| Compound | Symmetry | Functional | V/N [Å³ per atom] |
|---|---|---|---|
| monoclinic Cr$_3$FeAs$_4$ | P2/m, no. 10 | r2SCAN | 17 |
| orthorhombic Sr$_2$ZnAs | Amm2, no. 38 | r²SCAN+rVV10 | 29 |